Calculations on Ba2Ag(PO4)2 [C2/m] with r²SCAN yield an electron effective mass along the b axis of 1.9 m0 and an effective mass m$_n$* for electrons 2° away from the a axis of 6.5 m0.
With r²SCAN, we obtain for Ag$_2$SbBS$_4$ [Pmn2$_1$, No. 31] a c-axis electron effective mass of 0.35 m0, an electron effective mass along a of 0.55 m0 and an electron effective mass along the b axis of 3.0 m0.
Calculations on Li3SbS4 [I-42m] with r²SCAN yield an effective mass of electrons in the (001) plane of 0.85 m0 and a c-axis electron effective mass of 4.0 m0.
Calculations on KPbBiSe$_3$ [P2$_1$/m, No. 11] with r²SCAN+rVV10 yield an electron effective mass along the b axis of 0.15 m0, an electron effective mass along a direction 15° from [101] of 0.20 m0 and an effective mass m$_n$* for electrons 21° away from the a axis of 1.8 m0.
With r²SCAN, we obtain for CaScH$_5$ [C2/c, No. 15] an electron effective mass along a direction 10° from [10−1] of 0.84 m0, an electron effective mass along a direction 5° from [101] of 2.5 m0 and an electron effective mass along the b axis of 6.6 m0.
With r²SCAN, we obtain for Li2ZnW2O8 [P-1] an electron effective mass along a direction 13° from [101] of 1.2 m0, an electron mass in a direction 25° away from the perpendicular to the b–c plane of 3.0 m0 and an electron effective mass along a direction 15° from [011] of 12 m0.
With r²SCAN, we obtain for Na$_2$MgSn [P6$_3$/mmc, No. 194] an effective mass of electrons in the (001) plane of 0.24 m0 and a c-axis electron effective mass of 0.35 m0.
With r²SCAN+rVV10, we obtain for K8OBr3Cl3 [R-3m] an effective mass of electrons in the (001) plane of 0.56 m0 and a c-axis electron effective mass of 0.59 m0.
With r²SCAN+U, we obtain for Li3Fe4CrO8 [C2/m] an electron effective mass along the b axis of 0.88 m0 and a m$_e$* at 5° from c of 11 m0.
Calculations on SrGeTeO$_6$ [P312, No. 149] with r²SCAN yield an effective mass of electrons in the (001) plane of 0.44 m0 and a c-axis electron effective mass of 0.66 m0.
With r²SCAN, we obtain for sanmartinite (ZnWO$_4$) an electron effective mass along the b axis of 1.1 m0, an electron mass in a direction 26° away from the perpendicular to the b–c plane of 1.4 m0 and a m$_e$* at 26° from c of 2.9 m0.
Calculations on CsCoHP3O10 [C2] with r²SCAN+U yield an electron effective mass along the b axis of 47 m0.
With r²SCAN+rVV10, we obtain for Na$_8$OI$_3$Br$_3$ [R-3m, No. 166] an effective mass of electrons in the (001) plane of 0.40 m0 and a c-axis electron effective mass of 0.39 m0.
Calculations on Cs$_2$MoBrCl$_6$ [P-1, No. 2] with r²SCAN+U+rVV10 yield an electron effective mass along a direction 4° from [011] of 1.5 m0, an electron mass in a direction 22° away from the perpendicular to the b–c plane of 8.3 m0 and an electron effective mass along a direction 3° from [1−11] of 13 m0.
Calculations on SrSn2I6 [C2/m] with r²SCAN+rVV10 yield an electron effective mass along the b axis of 0.26 m0, a m$_e$* at 12° from the ab-plane normal of 1.1 m0 and an effective mass m$_n$* for electrons 12° away from the a axis of 4.1 m0.
Calculations on Bi$_2$NiTiO$_6$ [P2$_1$/c, No. 14] with r²SCAN+U yield a m$_e$* at 6° from c of 0.66 m0, an electron effective mass along the b axis of 1.2 m0 and an electron mass in a direction 6° away from the perpendicular to the b–c plane of 1.7 m0.
With r²SCAN, we obtain for Be$_2$Ge$_2$AsP$_3$ [C2, No. 5] a m$_e$* at 9° from c of 0.31 m0, an electron effective mass along the b axis of 0.36 m0 and an electron mass in a direction 9° away from the perpendicular to the b–c plane of 0.92 m0.
With r²SCAN, we obtain for NaV5Se8 [Cm] an electron mass in a direction 5° away from the perpendicular to the b–c plane of 1.7 m0, a m$_e$* at 5° from c of 2.9 m0 and an electron effective mass along the b axis of 7.0 m0.
With r²SCAN+rVV10, we obtain for AlS [C2/m, No. 12] an electron effective mass along the b axis of 0.45 m0, an effective mass m$_n$* for electrons 10° away from the a axis of 0.55 m0 and a m$_e$* at 10° from the ab-plane normal of 1.1 m0.
Calculations on MgMn$_3$O$_7$ [R-3, No. 148] with r²SCAN+U yield an effective mass of electrons in the (001) plane of 1.6 m0 and a c-axis electron effective mass of 2.8 m0.
Calculations on AgTiF$_5$ [C2/c, No. 15] with r²SCAN yield a m$_e$* at 6° from c of 2.1 m0 and an electron mass in a direction 6° away from the perpendicular to the b–c plane of 2.7 m0.
Calculations on SrCu2(BO3)2 [I-42m] with r²SCAN yield an effective mass of electrons in the (001) plane of 2.5 m0 and a c-axis electron effective mass of 42 m0.
With r²SCAN+U, we obtain for grattarolaite (Fe$_3$O$_3$(PO$_4$)) [R3m, No. 160] an effective mass of electrons in the (001) plane of 26 m0 and a c-axis electron effective mass of 26 m0.
Calculations on Fr$_2$(O$_2$)F$_6$ [P1, No. 1] with r²SCAN yield an electron effective mass along a direction 2° from [01−1] of 4.9 m0 and an electron mass in a direction 3° away from the perpendicular to the b–c plane of 11 m0.